Ba2Mg4Sn3Sb (P-4m2), substitutional germanium on the antimony site (Ge_Sb), site fraction 1/4
functional: DFT-PBEsol
substitution energy E_sub: 0.47 eV

1T-platinum disulphide (P-3m1), substitutional gallium on the platinum site (Ga_Pt), site fraction 1/9
functional: SevenNet-l3i5 (machine-learned potential)
remark: doubtful: it includes the strain energy of another functional's geometry
substitution energy E_sub: -0.12 eV

Pb6SnTe7 (R-3), substitutional bismuth on the tellurium site (Bi_Te) (next to 5 Pb and 1 Sn), site fraction 1/14
functional: DFT-PBEsol
remark: doubtful
substitution energy E_sub: 1.20 eV

PbSn3S4 (Pm), Br substituting for S (site 3 of 4), 1 in 16
functional: PET-MAD-S 1.6 (machine-learned potential)
remark: doubtful: it includes the strain energy of another functional's geometry
substitution energy E_sub: -0.06 eV

CsTaP2O8 (C2/m), substitutional nitrogen on the oxygen site (N_O) (site 2 of 3), site fraction 1/24
functional: SevenNet-l3i5 (machine-learned potential)
substitution energy E_sub: 5.13 eV

Ga7AlP7As (Cm), Ge substituting for P (site 1 of 7), 1 in 14
functional: DFT (LDA)
remark: doubtful: it includes the strain energy of another functional's geometry
substitution energy E_sub: 1.38 eV

iron trichloride (P1), substitutional tin on the iron site (Sn_Fe) (site 1 of 2), site fraction 1/8
functional: SevenNet-l3i5+D3(BJ) (machine-learned potential)
substitution energy E_sub: -0.96 eV

PdAu2Sn3 (R-3c), Ag substituting for Pd, 1 in 4
functional: PET-OMat-S (machine-learned potential)
substitution energy E_sub: 0.88 eV